Simulation summary

amorphous In-Ga-Zn oxide (In:Ga:Zn = 2:1:3), In atom (bonded to 5 O at 2.10 to 2.19 Å), defect-free, quenched sample 7
functional: LAK on r2SCAN geometries
remark: such values missed their lab check, which had only other elements; a learned potential made the glass
C_Q(¹¹⁵In): 257 MHz